First-principles data

With r2SCAN with half a core hole, we obtain for a hydroxyl's O at interstitial H (charge +1) in a-InGaZnO (In:Ga:Zn = 3:2:1) (remark: such values missed their lab check; a learned potential made the glass; some sites include a lasting rearrangement of the glass) a 1σ(ΔE_centroid) for O K-edge absorption over 32 sites of 0.28 eV, a ⟨ΔE_centroid⟩ (O K-edge XAS, same atom with defect minus without, mean over the 3 sites bonded to 1 Ga and 1 Zn) of 1.25 eV, an O K-edge XAS centroid shift versus the same atom in the defect-free cell, averaged over 4 sites with 2 In neighbours of 1.33 eV, a ⟨ΔE_centroid⟩ (O K-edge XAS, same atom with defect minus without, mean over the 8 sites bonded to 2 In and 1 Ga) of 1.38 eV, a ⟨ΔE_centroid⟩ (O K-edge XAS, same atom with defect minus without, mean over the 4 sites bonded to 2 In and 1 Zn) of 1.29 eV and a ⟨ΔE_centroid⟩ (O K-edge XAS, same atom with defect minus without, mean over the 5 sites bonded to 1 In and 1 Ga) of 1.57 eV. Calculations on a hydroxyl's O at interstitial H (charge +1) in amorphous In-Ga-Zn oxide (In:Ga:Zn = 1:3:2) with r2SCAN with a full core hole (remark: such values missed their lab check; a learned potential made the glass; some sites include a lasting rearrangement of the glass) yield a 1σ(ΔE_centroid) for O K-edge absorption over 35 sites of 0.25 eV, an O K-edge XAS centroid shift versus the same atom in the defect-free cell, averaged over 3 sites with 2 Ga neighbours of 0.79 eV, a ⟨ΔE_centroid⟩ (O K-edge XAS, same atom with defect minus without, mean over the 5 sites bonded to 1 Ga and 1 Zn) of 0.84 eV, a ⟨ΔE_centroid⟩ (O K-edge XAS, same atom with defect minus without, mean over the 3 sites bonded to 1 Ga and 2 Zn) of 1.06 eV, a ⟨ΔE_centroid⟩ (O K-edge XAS, same atom with defect minus without, mean over the 6 sites bonded to 1 In and 1 Ga) of 0.97 eV and a shift of the O K-edge absorption centroid relative to the same atom without the defect, mean over the 4 sites bonded to 1 In, 1 Ga and 1 Zn of 0.73 eV. With r2SCAN with a full core hole, we obtain for the O atom (of those within 4 Å) whose 1s level changes most at an O vacancy (charge 0) in amorphous indium zinc oxide with an atomic In:Zn ratio of 2:1 (remark: such values missed their lab check; a learned potential made the glass; some sites may ionize in a larger cell; some sites aren't minima in HSE06; some sites include a lasting rearrangement of the glass) a 1σ(ΔE_centroid) for O K-edge absorption over 23 sites of 0.15 eV, an O K-edge XAS centroid shift versus the same atom in the defect-free cell, averaged over 7 sites with 3 In neighbours of -0.02 eV, a ⟨ΔE_centroid⟩ (O K-edge XAS, same atom with defect minus without, mean over the 6 sites bonded to 3 In and 1 Zn) of -0.11 eV and an O K-edge XAS centroid shift versus the same atom in the defect-free cell, averaged over 5 sites with 4 In neighbours of -0.14 eV.